* amorphous-phase InGaZnO4, In atom (bonded to 5 O; 3.45 Å from the defect) at an O vacancy (charge 0; the missing O was bonded to 2 Ga and 1 Zn; nearest metals Ga at 1.4 Å, Ga at 1.5 Å, Zn at 2.8 Å, In at 2.9 Å and In at 3.4 Å): DFT-r2SCAN (remark: such values missed their lab check, which had only other elements; a learned potential made the glass; includes a lasting rearrangement of the glass) ¹¹⁵In NQCC (C_Q) -131 MHz, EFG tensor asymmetry 0.55